DFT results

| compound | theory | remark | 300 °C reverse rate constant per site at unit coverages, log10(k/s⁻¹) |
|---|---|---|---|
| elementary step *Al(CH3)2 + *MoO2F2 → *Al(CH3)2F + *MoO2F on the Mo(110) surface | harmonic transition-state theory on RPBE//rev-vdW-DF2 | a pose with a barely broken bond is lower; only an estimate, as no saddle converged | 2.1 |